DFT results

When Heusler NbRu2Al (+1.6% uniaxial strain along [001]) is calculated with DFT-PBEsol, the frequency of the lowest Γ-point optical mode (negative values denote imaginary frequencies) is 196.3 cm-1.
When YAgSe2 (space group C2/m) (-0.5% biaxial strain in the (010) plane) is calculated with DFT-HSE06, the calculated Eg^dir is 2.627 eV.
We ran DFT-HSE06 on tetragonal PbGaAlO4 (space group #125) (remark: without LO-TO splitting) and found that its maximum zone-center phonon frequency (no LO-TO splitting) is 793 cm-1.
We ran DFT-PBEsol on CsAlH2 (space group Cmcm) (remark: without LO-TO splitting) and found that its maximum zone-center phonon frequency (no LO-TO splitting) is 1580 cm-1.